PET-OMAD-S (machine-learned potential) predicts that the (11-20) surface of CaPdCuGa (R3m) (8.6 Å film) has a surface energy per unit area of 1.08 J m-2.
r²SCAN+rVV10 predicts that the CrB-type manganese monoboride(001) surface (8.8 Å film) has a surface energy per unit area of 3.21 J m-2.
BEEF-vdW gives the CoVO4(100) surface (#12) (16.6 Å film) (remark: doubtful: it includes the strain energy of another functional's geometry) a surface energy per unit area of 0.88 J m-2.
DFT (r2SCAN) predicts that the (010) surface of AcLaS4 (Cm) (10.3 Å film) has a surface energy per unit area of 0.60 J m-2.
PET-MAD-S 1.6+D3(BJ) (machine-learned potential) predicts that the Zr2TiO6(100) surface (#136) (4.8 Å film) has a surface energy per unit area of 1.31 J m-2.
PET-OMat-S (machine-learned potential) predicts that the Ti2NbPt3(001) surface (#74) (17.7 Å film) has a surface energy per unit area of 2.19 J m-2.
HISS gives the Ag4Cu3(001) surface (#12) (15.1 Å film) (remark: doubtful: it includes the strain energy of another functional's geometry) a surface energy per unit area of 0.94 J m-2.
MACE-MPA-0 (machine-learned potential) predicts that the (001) surface of Ca2SiO4 (C2S) (#15) (8.9 Å film) has a surface energy per unit area of 0.73 J m-2.
DFT (LDA) gives the (10-11) surface of Cu2Sb3 (R-3c) (14.0 Å film) (remark: doubtful: it includes the strain energy of another functional's geometry) a surface energy per unit area of 0.87 J m-2.
PET-MAD-S 1.6 (machine-learned potential) predicts that the Sc8PdCu2(110) surface (#12) (4.5 Å film) has a surface energy per unit area of 1.36 J m-2.
DFT (PBEsol) gives the Pt3CuAl6(11-20) surface (#156) (6.3 Å film) a surface energy per unit area of 1.52 J m-2.
DFT (PBEsol) predicts that the (010) surface of V3Mo (Cmcm) (4.2 Å film) has a surface energy per unit area of 2.86 J m-2.
DFT (r2SCAN) predicts that the Heusler TiFe2Ga(110) surface (6.1 Å film) has a surface energy per unit area of 1.88 J m-2.
r²SCAN+rVV10 gives the Rb2CaZn2Se4(010) surface (#12) (6.2 Å film) a surface energy per unit area of 0.69 J m-2.
DFT (PBEsol) predicts that the Li4ZnN2(11-20) surface (#166) (9.0 Å film) has a surface energy per unit area of 0.87 J m-2.
DFT (LDA) gives the FeCoPd2(100) surface (#139) (3.7 Å film) (remark: doubtful: it includes the strain energy of another functional's geometry) a surface energy per unit area of 2.42 J m-2.